## As substituting for Si at the metastable form of the coincidence interface of Si-terminated NiSi2(111) with N-terminated TiN(111), interfacial solute density of one atom per 0.88 nm², 7:12 surface cells in coincidence at 10.9°, TiN side strained by -2.8% and -2.8%
PBEsol results
remark: not checked against measurements; an idealized interface, with no sites tried inside the TiN; the clean interface may be only metastable
segregation energy from a substitutional site in bulk NiSi2 (negative if bound) (most stable site): -0.40 eV